crystal & symmetry & case & method & electron work function [eV] \\
\hline
Ti2FeRhSb2 & R3m & (10-11) surface, ending in half a plane of Rh over Sb & r²SCAN & 4.34 \\